DFT results

crystal  symmetry  theory  magnitude of the Fe spin magnetic moment with spin-orbit coupling [Bohr magnetons]
KTlFe2I8  C2/m  r²SCAN+U+rVV10  3.80